crystal  symmetry  functional  result
Ni2FeTe3  P21/m  r²SCAN+rVV10  ρλ along the worst axis 50.9 ×10⁻¹⁶ Ω m²; transport spin polarisation 54 %
LiEu2  I4/mmm, tetragonal  r²SCAN  ρλ along the worst axis 136 ×10⁻¹⁶ Ω m²
BaSr3Pt2  C2/m  r²SCAN+rVV10  ρλ along the worst axis 46.5 ×10⁻¹⁶ Ω m²
Pd2RhTe6  C2/m, monoclinic  r²SCAN+rVV10  ρλ along the worst axis 73.7 ×10⁻¹⁶ Ω m²
Y2Co3Al9  Cmcm, orthorhombic  r²SCAN  ρλ along the worst axis 44.2 ×10⁻¹⁶ Ω m²
Sr2Cu6P5  I4/mmm, tetragonal  r²SCAN  ρλ along the worst axis 40.3 ×10⁻¹⁶ Ω m²
Y7NiS5  Cmcm, orthorhombic  r²SCAN  ρλ along the worst axis 41.1 ×10⁻¹⁶ Ω m²
NiAu5Zn6  Immm  r²SCAN  ρλ along the worst axis 10.5 ×10⁻¹⁶ Ω m²
Rh3Bi2As2  P21/c  r²SCAN  ρλ along the worst axis 28.8 ×10⁻¹⁶ Ω m²
Pd3BiTe  P2/m, monoclinic  r²SCAN  ρλ along the worst axis 20.4 ×10⁻¹⁶ Ω m²
LaEu2SnN  P4/mmm, tetragonal  r²SCAN+rVV10  ρλ along the worst axis 122 ×10⁻¹⁶ Ω m²; transport spin polarisation 7 %
Sc3TiC2S2  P3m1, trigonal  r²SCAN  ρλ along the worst axis 199 ×10⁻¹⁶ Ω m²